According to r2SCAN+rVV10, YPSe2S2 (space group P-1, triclinic) has an isochoric specific heat at 298 K of 0.389 J/(g K). At the r2SCAN level, MgZr(PO4)2·4H2O (space group P-1, triclinic) shows an isochoric specific heat at 298 K of 0.878 J/(g K). According to r2SCAN+rVV10, AuSb2Xe2F12 (space group P-1) has an isochoric specific heat at 298 K of 0.382 J/(g K). According to r2SCAN, SrAs2O6 (space group P63/mcm, hexagonal) has an isochoric specific heat at 298 K of 0.470 J/(g K). According to r2SCAN, CaBi2O4 (space group C2/m, monoclinic) has an isochoric specific heat at 298 K of 0.283 J/(g K). At the r2SCAN level, TlPt2Se3 (space group P-3m1, trigonal) shows an isochoric specific heat at 298 K of 0.172 J/(g K). At the r2SCAN level, CsTe2O6 (space group R-3m, rhombohedral) shows an isochoric specific heat at 298 K of 0.366 J/(g K). At the r2SCAN+rVV10 level, Na3SbSe3 (space group P213, cubic) shows an isochoric specific heat at 298 K of 0.394 J/(g K).